Computed values

According to HSE06+SOC, holes in Bi2GeO5 (Cmc21) has a Seebeck coefficient at 600 K (doping 1e+18 per cm³) of 752 μV/K, a Seebeck coefficient at 600 K (doping 1e+19 per cm³) of 554 μV/K, a Seebeck coefficient at 600 K (doping 1e+20 per cm³) of 358 μV/K and a Seebeck coefficient at 600 K (doping 1e+21 per cm³) of 180 μV/K. According to r2SCAN+SOC, electrons in Sr2ZnSbP (P21/m) (remark: The undoped crystal's own electrons and holes change the coefficient by 10 μV/K or more up to 10¹⁸ per cm³ at 600 K and up to 10¹⁹ at 900 K, and the second set's often at heavier doping and lower temperature too. Those values, of which some even have their sign reversed, hang on the gap, and on giving electrons and holes the same relaxation time. r2SCAN usually makes a gap too narrow. HSE06 gives these bands a gap of 0.97 eV) has a Seebeck coefficient at 600 K (doping 1e+18 per cm³) of -623 μV/K, a Seebeck coefficient at 600 K (doping 1e+19 per cm³) of -455 μV/K, a Seebeck coefficient at 600 K (doping 1e+20 per cm³) of -261 μV/K and a Seebeck coefficient at 600 K (doping 1e+21 per cm³) of -94 μV/K. At the r2SCAN+SOC level, p-type conduction in TaAlMg₂N₄ (Pmn2₁) shows a Seebeck coefficient at 600 K (doping 1e+18 per cm³) of 774 μV/K, a Seebeck coefficient at 600 K (doping 1e+19 per cm³) of 576 μV/K, a Seebeck coefficient at 600 K (doping 1e+20 per cm³) of 381 μV/K and a Seebeck coefficient at 600 K (doping 1e+21 per cm³) of 201 μV/K. At the HSE06+SOC level, electrons in LiCaGaN2 (P21/c) shows a Seebeck coefficient at 600 K (doping 1e+18 per cm³) of -434 μV/K, a Seebeck coefficient at 600 K (doping 1e+19 per cm³) of -245 μV/K, a Seebeck coefficient at 600 K (doping 1e+20 per cm³) of -120 μV/K and a Seebeck coefficient at 600 K (doping 1e+21 per cm³) of -84 μV/K. According to r2SCAN+SOC, n-type carriers in NiZrGe half-Heusler (remark: The undoped crystal's own electrons and holes change the coefficient by 10 μV/K or more up to 10¹⁸ per cm³ at 600 K and up to 10¹⁹ at 900 K, and the second set's often at heavier doping and lower temperature too. Those values hang on the gap, and on giving electrons and holes the same relaxation time. HSE06 gives these bands a gap of 0.82 eV) has a Seebeck coefficient at 600 K (doping 1e+18 per cm³) of -657 μV/K, a Seebeck coefficient at 600 K (doping 1e+19 per cm³) of -474 μV/K, a Seebeck coefficient at 600 K (doping 1e+20 per cm³) of -279 μV/K and a Seebeck coefficient at 600 K (doping 1e+21 per cm³) of -107 μV/K. At the r2SCAN+SOC level, holes in ZnSnSbP (Cc) (remark: The undoped crystal's own electrons and holes change the coefficient by 10 μV/K or more up to 10¹⁸ per cm³ at 600 K and up to 10¹⁹ at 900 K, and the second set's often at heavier doping and lower temperature too. Those values hang on the gap, and on giving electrons and holes the same relaxation time. r2SCAN usually makes a gap too narrow. HSE06 gives these bands a gap of 0.91 eV) shows a Seebeck coefficient at 600 K (doping 1e+18 per cm³) of 467 μV/K, a Seebeck coefficient at 600 K (doping 1e+19 per cm³) of 290 μV/K, a Seebeck coefficient at 600 K (doping 1e+20 per cm³) of 143 μV/K and a Seebeck coefficient at 600 K (doping 1e+21 per cm³) of 65 μV/K. At the HSE06+SOC level, n-type carriers in PtLi₈O₆ (R3̄) shows a Seebeck coefficient at 600 K (doping 1e+18 per cm³) of -790 μV/K, a Seebeck coefficient at 600 K (doping 1e+19 per cm³) of -592 μV/K, a Seebeck coefficient at 600 K (doping 1e+20 per cm³) of -394 μV/K and a Seebeck coefficient at 600 K (doping 1e+21 per cm³) of -198 μV/K. At the HSE06+SOC level, p-type conduction in Ca₃IrC₃N₃ (P6₃/m) shows a Seebeck coefficient at 600 K (doping 1e+18 per cm³) of 797 μV/K, a Seebeck coefficient at 600 K (doping 1e+19 per cm³) of 598 μV/K, a Seebeck coefficient at 600 K (doping 1e+20 per cm³) of 400 μV/K and a Seebeck coefficient at 600 K (doping 1e+21 per cm³) of 197 μV/K. According to HSE06+SOC, n-type carriers in ZnCu₂SiSe₂S₂ (Fmm2) has a Seebeck coefficient at 600 K (doping 1e+18 per cm³) of -384 μV/K, a Seebeck coefficient at 600 K (doping 1e+19 per cm³) of -199 μV/K and a Seebeck coefficient at 600 K (doping 1e+20 per cm³) of -92 μV/K. According to r2SCAN+SOC, holes in CaB2O(OH)6·2H2O (P-1) (remark: The holes are so heavy that they may hop rather than move in bands, which the calculation assumes) has a Seebeck coefficient at 600 K (doping 1e+18 per cm³) of 790 μV/K, a Seebeck coefficient at 600 K (doping 1e+19 per cm³) of 591 μV/K, a Seebeck coefficient at 600 K (doping 1e+20 per cm³) of 393 μV/K and a Seebeck coefficient at 600 K (doping 1e+21 per cm³) of 194 μV/K. According to HSE06+SOC, n-type carriers in barium telluride (Pm3̄m) has a Seebeck coefficient at 600 K (doping 1e+18 per cm³) of -543 μV/K, a Seebeck coefficient at 600 K (doping 1e+19 per cm³) of -346 μV/K, a Seebeck coefficient at 600 K (doping 1e+20 per cm³) of -167 μV/K and a Seebeck coefficient at 600 K (doping 1e+21 per cm³) of -69 μV/K. According to r2SCAN+SOC, n-type carriers in thallium(I) trithiocarbonate (C2/c) has a Seebeck coefficient at 600 K (doping 1e+18 per cm³) of -674 μV/K, a Seebeck coefficient at 600 K (doping 1e+19 per cm³) of -476 μV/K, a Seebeck coefficient at 600 K (doping 1e+20 per cm³) of -282 μV/K and a Seebeck coefficient at 600 K (doping 1e+21 per cm³) of -110 μV/K. At the r2SCAN+SOC level, n-type carriers in CdAg₂GeTe₂Se₂ (Fmm2) (remark: The undoped crystal's own electrons and holes change the coefficient by 10 μV/K or more up to 10¹⁸ per cm³ at 300 K, up to 10¹⁹ at 600 K and up to 10¹⁹ at 900 K, and the second set's often at heavier doping and lower temperature too. Those values hang on the gap, and on giving electrons and holes the same relaxation time. r2SCAN usually makes a gap too narrow. HSE06 gives these bands a gap of 0.41 eV) shows a Seebeck coefficient at 600 K (doping 1e+18 per cm³) of -47 μV/K, a Seebeck coefficient at 600 K (doping 1e+19 per cm³) of -102 μV/K and a Seebeck coefficient at 600 K (doping 1e+20 per cm³) of -91 μV/K. At the r2SCAN+SOC level, p-type conduction in grossite (calcium dialuminate) (remark: The holes are so heavy that they may hop rather than move in bands, which the calculation assumes) shows a Seebeck coefficient at 600 K (doping 1e+18 per cm³) of 811 μV/K, a Seebeck coefficient at 600 K (doping 1e+19 per cm³) of 613 μV/K, a Seebeck coefficient at 600 K (doping 1e+20 per cm³) of 414 μV/K and a Seebeck coefficient at 600 K (doping 1e+21 per cm³) of 215 μV/K. According to r2SCAN+SOC, n-type carriers in YCN₂F (P2₁/m) has a Seebeck coefficient at 600 K (doping 1e+18 per cm³) of -626 μV/K, a Seebeck coefficient at 600 K (doping 1e+19 per cm³) of -428 μV/K, a Seebeck coefficient at 600 K (doping 1e+20 per cm³) of -234 μV/K and a Seebeck coefficient at 600 K (doping 1e+21 per cm³) of -75 μV/K. At the HSE06+SOC level, electrons in Ti3B4 (Immm) shows a Seebeck coefficient at 600 K (doping 1e+18 per cm³) of -2 μV/K, a Seebeck coefficient at 600 K (doping 1e+19 per cm³) of -2 μV/K, a Seebeck coefficient at 600 K (doping 1e+20 per cm³) of -2 μV/K and a Seebeck coefficient at 600 K (doping 1e+21 per cm³) of -3 μV/K. At the r2SCAN+SOC level, p-type conduction in tin monosulfide (Cmc2₁) shows a Seebeck coefficient at 600 K (doping 1e+18 per cm³) of 546 μV/K, a Seebeck coefficient at 600 K (doping 1e+19 per cm³) of 350 μV/K, a Seebeck coefficient at 600 K (doping 1e+20 per cm³) of 180 μV/K and a Seebeck coefficient at 600 K (doping 1e+21 per cm³) of 93 μV/K. At the r2SCAN+SOC level, p-type conduction in cesium hexafluoroplatinate(IV) (P3̄m1) (remark: The holes are so heavy that they may hop rather than move in bands, which the calculation assumes) shows a Seebeck coefficient at 600 K (doping 1e+18 per cm³) of 807 μV/K, a Seebeck coefficient at 600 K (doping 1e+19 per cm³) of 608 μV/K, a Seebeck coefficient at 600 K (doping 1e+20 per cm³) of 409 μV/K and a Seebeck coefficient at 600 K (doping 1e+21 per cm³) of 204 μV/K. According to HSE06+SOC, n-type carriers in Ga₄YLi (P6̄m2) has a Seebeck coefficient at 600 K (doping 1e+18 per cm³) of -25 μV/K, a Seebeck coefficient at 600 K (doping 1e+19 per cm³) of -26 μV/K, a Seebeck coefficient at 600 K (doping 1e+20 per cm³) of -29 μV/K and a Seebeck coefficient at 600 K (doping 1e+21 per cm³) of -48 μV/K. According to r2SCAN+SOC, electrons in MgSiO3 (Pbca) has a Seebeck coefficient at 600 K (doping 1e+18 per cm³) of -480 μV/K, a Seebeck coefficient at 600 K (doping 1e+19 per cm³) of -285 μV/K and a Seebeck coefficient at 600 K (doping 1e+20 per cm³) of -113 μV/K. According to r2SCAN+SOC, electrons in Y(SeO4)F (C2/m) has a Seebeck coefficient at 600 K (doping 1e+18 per cm³) of -651 μV/K, a Seebeck coefficient at 600 K (doping 1e+19 per cm³) of -454 μV/K, a Seebeck coefficient at 600 K (doping 1e+20 per cm³) of -269 μV/K and a Seebeck coefficient at 600 K (doping 1e+21 per cm³) of -120 μV/K. At the r2SCAN+SOC level, p-type conduction in In₃ZnAsSe₄ (P1) shows a Seebeck coefficient at 600 K (doping 1e+18 per cm³) of 609 μV/K, a Seebeck coefficient at 600 K (doping 1e+19 per cm³) of 413 μV/K, a Seebeck coefficient at 600 K (doping 1e+20 per cm³) of 228 μV/K and a Seebeck coefficient at 600 K (doping 1e+21 per cm³) of 92 μV/K. At the r2SCAN+SOC level, p-type conduction in CdCu₂GeTe₂Se₂ (C2) (remark: The undoped crystal's own electrons and holes change the coefficient by 10 μV/K or more up to 10¹⁸ per cm³ at 300 K, up to 10¹⁹ at 600 K and up to 10²⁰ at 900 K, and the second set's often at heavier doping and lower temperature too. Those values, of which some even have their sign reversed, hang on the gap, and on giving electrons and holes the same relaxation time. r2SCAN usually makes a gap too narrow. HSE06 gives these bands a gap of 0.69 eV) shows a Seebeck coefficient at 600 K (doping 1e+18 per cm³) of -92 μV/K, a Seebeck coefficient at 600 K (doping 1e+19 per cm³) of 210 μV/K, a Seebeck coefficient at 600 K (doping 1e+20 per cm³) of 194 μV/K and a Seebeck coefficient at 600 K (doping 1e+21 per cm³) of 93 μV/K. At the r2SCAN+SOC level, n-type carriers in Pt₃Sc₂Si₂ (Pbam) (remark: The undoped crystal's own electrons and holes change the coefficient by 10 μV/K or more up to 10²¹ per cm³ at 300 K, up to 10²¹ at 600 K and up to 10²¹ at 900 K, and the second set's often at heavier doping and lower temperature too. Those values, of which some even have their sign reversed, hang on the overlap, and on giving electrons and holes the same relaxation time. HSE06 gives these bands no gap) shows a Seebeck coefficient at 600 K (doping 1e+18 per cm³) of 12 μV/K, a Seebeck coefficient at 600 K (doping 1e+19 per cm³) of 12 μV/K, a Seebeck coefficient at 600 K (doping 1e+20 per cm³) of 11 μV/K and a Seebeck coefficient at 600 K (doping 1e+21 per cm³) of 3 μV/K.